Computed values

ordered Sn0.25Si0.75C [P-43m] was studied in DFT (PBE), where its calculated band gap equals 1.8 eV.
Within PET-OMat-S (machine-learned potential), ordered Hf0.5Ti0.5O2 [Pc] (-0.8% biaxial strain in the (001) plane) is found to have an energy relative to the unstrained cell of 1.452 meV/atom and a mean in-plane stress, positive in tension of -2.642 GPa.
Ga3NPAs [Cm] was studied in MACE-MPA-0 (machine-learned potential), where its elastic Debye temperature equals 333.8 K.
Within WC, Cd2AsCl [R3m] (remark: doubtful) is found to have an elastic constant C11 of 55.22 GPa, an elastic constant C12 of 66.98 GPa, an elastic constant C13 of 21.31 GPa, an elastic constant C33 of 30.85 GPa and an elastic constant C44 of 4.72 GPa.
Within MACE-MPA-0+D3(BJ) (machine-learned potential), the yttrium indium copper oxide YIn2Cu3O6 [C2/m] is found to have a volume of 15 Å³/atom.
An isolated sheet of cobalt telluride CoTe2 (-1% biaxial strain in its plane) was studied in PET-OMAD-S (machine-learned potential), where its energy relative to the unstrained cell equals 1.117 meV/atom and its mean in-plane stress, positive in tension equals -0.478 N/m.
intermetallic SmNiFeSn2 [I-4m2] was studied in MACE-MPA-0 (machine-learned potential), where its volume equals 21 Å³/atom.
the copper manganese oxide CuMn5O8 [I-4m2] was studied in PBE+U, where its net magnetic moment equals 1.4 μB/atom.